PBEsol gives ordered Ta0.5Nb0.5B (Amm2) a frequency of the lowest Γ-point optical mode (negative values denote imaginary frequencies) of 203.9 cm-1.